Calculated properties

C₂₀H₂₄N₂O₁₄Rb₂ (space group P1̄, triclinic) / HSE06 hybrid DFT / calculated band gap: 2.5 eV